First-principles data

interstitial O in amorphous In-Ga-Zn oxide (In:Ga:Zn = 4:2:3), at a site where it rests at charge 0 as a peroxide ion, with O bonded to Zn at 1.91 Å, In at 2.18 Å, and O bonded to In at 2.22 Å, In at 2.28 Å, In at 2.31 Å
functional: DFT-r2SCAN
remark: a learned potential made the glass; not checked against measurements, and a related check on crystals missed; the RPA puts such levels lower in energy; one site in one model
charge-state transition level (0/2−) under the CBM: 0.91 eV

single Hf atom on suspended monolayer h-BN with a six-atom nanopore (one ring missing), 6 rim atoms each saturated by one H
functional: HSE06+rVV10 on r²SCAN+rVV10 geometries
remark: the same calculation in r2SCAN+rVV10 missed its lab check; a lower state that displaces an atom of the sheet isn't counted
adsorption energy at the most stable site, relative to the isolated atom (positive = bound): 1.10 eV
relative energy of the deepest site (zero: adatom on pristine sheet): -0.32 eV

gas-phase dissociative ionization e⁻ + triazole → C2H2N3⁺ (SMILES C1=NC=N[N]1) + H + 2 e⁻, parent molecule: 1,2,4-triazole
functional: ωB97M-V//ωB97X-D3(BJ)
remark: a ground state's spin is unsure
reaction threshold energy from thermochemistry at 0 K: 14.87 eV

Ga2 Nb3 (space group P4/mbm), r2SCAN-optimized geometry
functional: LAK + Boltzmann transport with a constant mean free path
remark: the same calculation in r2SCAN missed its lab check; so anisotropic that a polycrystal's value can lie far from the mean
ordinary low-field Hall coefficient RH for B ∥ a at 295 K (negative for electrons): 6.26 ×10⁻¹⁰ m³/C
ordinary weak-field Hall coefficient at 295 K with the field along the c axis (negative for electron-like carriers): -3.54 ×10⁻¹⁰ m³/C
orientationally averaged weak-field ordinary Hall coefficient at 295 K: 2.99 ×10⁻¹⁰ m³/C

In-doped wurtzite Al₀.₇₅Sc₀.₂₅N with In on 2.08% of cation sites, σ = 0, Al₃₅Sc₁₂InN₄₈ SQS (one configuration), homogeneous P reversal, wurtzite → h-BN-like → inverted wurtzite
functional: HSE06 on r²SCAN+rVV10 geometries
remark: not checked against measurements
activation barrier for ferroelectric switching: 127.0 meV per formula unit

the reaction TaF4* → TaF3* + F* on Si-terminated TaSi2(10-12)
functional: harmonic transition-state theory on optB88-vdW//rev-vdW-DF2
remark: the same calculation in rev-vdW-DF2 missed its lab check on barriers; the barrier may be far too high, as the path may not begin at the reactant's lowest pose
base-10 logarithm of the forward reaction rate constant in s⁻¹ at 200 °C: 4.7
base-10 logarithm of the forward reaction rate constant in s⁻¹ at 300 °C: 6.1
base-10 logarithm of the forward reaction rate constant in s⁻¹ at 400 °C: 7.0
log10 of the reverse rate constant in s⁻¹ at 300 °C, per site at unit coverages: 9.1

Al1 Sb1, zinc at the aluminum position, q = -1, n_def = 1 × 10²⁰ cm⁻³, no scattering by free carriers
functional: PBEsol (partly with r²SCAN force constants) + T-matrix and Boltzmann transport
remark: the same calculation in r2SCAN missed its lab check on dopants that give free carriers; the defect's scattering is probably a little low
κL (300 K, defect IFC perturbation only): 37.5 W/m·K

amorphous InGaZnO4 (cooled at 270 K/ps), O atom (bonded to 1 In, 1 Ga and 1 Zn; 2.70 Å from the defect) at interstitial H (charge -1; as a hydroxyl; nearest metals Ga at 2.4 Å, In at 2.5 Å, Zn at 2.5 Å, In at 2.8 Å and In at 2.8 Å)
functional: LAK on r²SCAN geometries
remark: such values missed their lab check; a learned potential made the glass; metals trap two of the electrons, and in HSE06 such forms are almost never as stable as charge +1; includes a lasting rearrangement of the glass
C_Q (e²qQ/h) of ¹⁷O: 3.97 MHz

Al1 N1, iridium at the aluminum position, charge +2, atom: N with 1 Ir at 1.93 Å and 3 Al at 1.95 Å, 1.9 Å from the defect
functional: HSE06 ΔSCF on r²SCAN geometries
remark: such values missed their lab check
N 1s binding energy shift with respect to the pristine bulk: 2.25 eV

bare RuAl(110), N atom (bonded to H, and to Al and 2 Ru of the surface) of intact adsorbed NH, coverage 1.00 per nm²
functional: r²SCAN ΔSCF on r²SCAN+rVV10 geometries
remark: not checked against measurements
ΔEB(N 1s) relative to N bound to 3 H in NH₃(g), with the adsorbate-free work function φ added to the Fermi-referenced EB: -3.67 eV
N 1s binding-energy shift excluding final-state relaxation, with the pre-adsorption surface work function added (reference: N bonded to 3 H in gas-phase NH₃): 1.56 eV
N 1s binding-energy shift due to final-state effects, relative to nitrogen bonded to 3 hydrogen atoms in gaseous NH₃, after adding the work function of the surface without adsorbates: -5.23 eV

the gas-phase dissociation Si(CH2tBu)F3⁺ (in loosely held pieces) → Si(CH2tBu)F2 + F⁺
functional: ωB97M-V//ωB97X-D3(BJ)
remark: not checked against measurements
ΔE_diss(0 K): 14.69 eV

hydrogenated amorphous silicon carbide (SiC:H) with 42% H (modelled as Si40C44H60), reaction Si-C + H2O → Si-OH + H-C of one molecule with one Si-C bond, at one 1.92 Å bond picked for a low transition state, with the attacked Si bonded to 1 H and 3 C, and the leaving C to 4 Si at angles of 82°, 110° and 130° to the bond
functional: r²SCAN+rVV10
remark: the glass is a bond-switching model
calculated band gap at Γ of the host cell before the molecule is added: 3.07 eV
calculated supercell band gap at Γ with the unreacted molecule nearby: 3.03 eV
calculated transition-state band gap at Γ: 3.06 eV
calculated product-state energy gap of the cell at the Gamma point: 3.12 eV

gas-phase reaction WF5(OH) → WF5 + OH
functional: a collision-limit estimate on CCSD(T)//PBE0-D3(BJ)
remark: not checked against measurements
upper limit of log10 k∞ (k∞ in s⁻¹) at 200 °C: -26.1
upper limit of log10 k∞ (k∞ in s⁻¹) at 300 °C: -18.4
upper limit of log10 k∞ (k∞ in s⁻¹) at 400 °C: -13.0

C₆H₆ on the (111) surface of rhodium
functional: r²SCAN+rVV10//rev-vdW-DF2
remark: the same calculation in rev-vdW-DF2 missed its lab check; some starts fell apart, so it may be short-lived; the slab's lower magnetic state isn't used
adsorbate binding energy (negative = attractive): -2.81 eV
ΔE_form (ref. CH₄(g) and H₂(g)): 4.46 eV

TaF₄(CO) + F⁻ channel of DEA to gaseous TaF₅(CO)
functional: ωB97M-V//ωB97X-D3(BJ)
remark: not checked against measurements
reaction threshold energy from thermochemistry at 0 K: 2.64 eV

CrB-type VB (space group Cmcm)
functional: rev-vdW-DF2
remark: not checked against measurements
Gibbs free energy of formation at 200 °C (harmonic approximation): -0.825 eV/atom
Gibbs free energy of formation at 300 °C (harmonic approximation): -0.818 eV/atom
Gibbs free energy of formation at 400 °C (harmonic approximation): -0.812 eV/atom